Computed values

Compound	Symmetry	System	Functional	Remark	Result
Al(N(CH3)2)Cp adsorbed on Al-terminated Al3Ta(110)	-	-	r2SCAN+rVV10//rev-vdW-DF2	the same calculation in rev-vdW-DF2 missed its lab check	formation energy referenced to solid Al and gas-phase CH4, NH3 and H2 6.38 eV
gaseous bis(1-dimethylamino-2-methyl-2-propoxo)germanium (Ge(dmamp)2)	-	N atom (bonded to 3 C and Ge), gas phase, single molecule	r2SCAN ΔSCF on r2SCAN+rVV10 geometries	-	N 1s BE (vs. E_vac, one-point calibration to experiment) 404.96 eV; ΔBE(N 1s) vs. gas-phase NH3 (reference N bonded to 3 H) -0.56 eV; initial-state part of BE(N 1s) − BE(1s of N bonded to 3 H in NH3 gas) 1.49 eV; final-state component ΔE_final of the N 1s shift from N bonded to 3 H in NH3 gas -2.05 eV
bare W(110) slab	-	reaction LaCp3 → C15H14La* + H* (by C-H scission; LaCp3 = tris(cyclopentadienyl)lanthanum), 1.13 nm² surface unit cell, gas-phase pressure of 10 Pa	transition-state theory on optB88-vdW//r2SCAN+rVV10	r2SCAN+rVV10 missed its lab check on sticking probabilities; crowded by its periodic images; the adsorbed molecule has a nearly broken bond	activation energy of the reaction from the adsorbed state, from the local Arrhenius slope at 250 °C 0.11 eV; decadic logarithm of the rate coefficient in s⁻¹ for reaction out of the adsorbed state at 250 °C 11.9
low-cristobalite SiO2(101) carrying 4.9 single silanol (≡Si–OH) sites per nm²	-	etch step (*O)3Si(CH3) + H2O(g) → (*O)3Si(OH) + CH4(g) (H2O replacing CH3), 1.63 nm² surface cell	HSE06-D3(BJ)//r2SCAN+rVV10	-	calculated pre-reaction bandgap of the thin slab with surface states 7.57 eV; vacuum-referenced highest occupied eigenvalue of the slab prior to the step -8.83 eV; E_LUMO − E_vac of the slab before reaction -1.27 eV; calculated transition-state bandgap of the thin slab with surface states 6.63 eV; calculated gap between the highest occupied and lowest unoccupied levels of the thin slab, surface states included, after the step and loss of any gaseous product 7.76 eV; E_HOMO − E_vac of the slab (after the step, any gaseous product desorbed) -9.20 eV
the reaction CHNH* → CNH* + H* on Al/Ni-terminated NiAl(110)	-	-	harmonic transition-state theory on r2SCAN+rVV10//rev-vdW-DF2	the same calculation in rev-vdW-DF2 missed its lab check on barriers	decadic logarithm of the forward rate coefficient in s⁻¹ at 200 °C 3.8; decadic logarithm of the forward rate coefficient in s⁻¹ at 300 °C 5.5; decadic logarithm of the forward rate coefficient in s⁻¹ at 400 °C 6.7; log10 of the backward rate constant in site⁻¹ s⁻¹ at 300 °C and unit coverages 5.6
freestanding (100)-oriented HfO2 thin film 2 cation layers thick, cut from the ferroelectric orthorhombic Pca2_1 phase	-	polar along c, each face carrying 2 H2O per 25 Å² surface cell	r2SCAN+rVV10	not checked against measurements	⟨q_Bader⟩ of cations in cation layer 1 (surface layer = 1, average of both faces) 2.65 e
a-InGaZnO4 (low density, 4.75 g/cc)	-	O atom (bonded to 1 In, 1 Ga and 1 Zn at 1.79 to 2.11 Å), sample 5, generated by quenching, no defect introduced	HSE06 on r2SCAN geometries	such values missed their lab check; a learned potential made the glass	electric quadrupole coupling constant C_Q of the O-17 nucleus 5.50 MHz
Mo	Im-3m	-	PBEsol + non-self-consistent spin-orbit coupling on rescaled r2SCAN geometries	not checked against measurements	bulk ballistic conductance per unit area along [001] at room temperature 1.30 ×10¹⁵ S/m²